Crystal	Symmetry	Case	Method	Result
CuNi4FeS8	F-43m	on the lattice of CuCr4FeS8	GGA-PBEsol	average nearest-neighbour interatomic distance 2.284 Å; mean Ni-site bond distance (CN = 6) 2.324 Å
ordered Ge0.5Si4.5C	P3m1	+2.25% biaxial strain in the (0001) plane, other dimensions held	GGA-PBE	average nearest-neighbour interatomic distance 2.188 Å; shortest Ge nearest-neighbour distance 2.360 Å; longest Ge–neighbour distance in the first coordination sphere 2.432 Å
NbOTe	-	isolated sheet, on the lattice of NbOSe	GGA-PBEsol	average nearest-neighbour interatomic distance 2.307 Å; distance between the outermost atomic planes 3.041 Å; mean Te-site bond distance (CN = 4) 2.848 Å
Sr2AlNbO6	P4/mmm	-3% biaxial strain in the (100) plane, other dimensions held	r²SCAN	average nearest-neighbour interatomic distance 2.029 Å; shortest O nearest-neighbour distance 1.861 Å; longest O–neighbour distance in the first coordination sphere 1.965 Å
ordered Sn0.2Si0.8C	I-4m2	+3% biaxial strain in the (100) plane, other dimensions held	GGA-PBEsol	average nearest-neighbour interatomic distance 1.953 Å; shortest Sn nearest-neighbour distance 2.154 Å; longest Sn–neighbour distance in the first coordination sphere 2.167 Å
RuNiSi2	P21	-3% uniaxial strain along [001], other dimensions held	GGA-PBEsol	average nearest-neighbour interatomic distance 2.338 Å; shortest Ru nearest-neighbour distance 2.362 Å; longest Ru–neighbour distance in the first coordination sphere 2.882 Å
HfSn3O8	Pm	on the lattice of HfTi3O8	GGA-PBEsol	average nearest-neighbour interatomic distance 1.966 Å; mean Sn-site bond distance (CN = 5) 2.015 Å
C11b Cr2Al	-	+2% uniaxial strain along [110], other dimensions held	GGA-PBE	average nearest-neighbour interatomic distance 2.460 Å; shortest Cr nearest-neighbour distance 2.375 Å; longest Cr–neighbour distance in the first coordination sphere 2.412 Å